DFT results

monoclinic zirconium(IV) oxide (P2₁/c), pair made of H in an interstitial position and Y replacing Zr (Hᵢ–Y_Zr), charge +1, spin 1/2, about C1 symmetry, nucleus: H with 1 O at 0.98 Å and 1 Zr at 2.35 Å, part of the defect, 2.93 Å from the atom with the most spin by HSE06 (remark: a lower, rearranged state exists) → smallest-magnitude principal value of the ¹H hyperfine tensor -1.55 MHz, intermediate-magnitude principal value of the ¹H hyperfine tensor -2.92 MHz, ¹H A-tensor principal component of greatest magnitude 3.59 MHz
θ-aluminum(III) oxide (C2/m), pair made of H in an interstitial position and N replacing O (Hᵢ–N_O), charge -1, spin 1/2, on the O site with 3 Al at a mean 1.83 Å, about Cs symmetry, nucleus: H with 1 N at 1.09 Å, part of the defect and with the most spin by HSE06 (remark: this charge is never the stable one) → smallest-magnitude principal value of the ¹H hyperfine tensor -33.0 MHz, intermediate-magnitude principal value of the ¹H hyperfine tensor -37.0 MHz, ¹H A-tensor principal component of greatest magnitude 66.5 MHz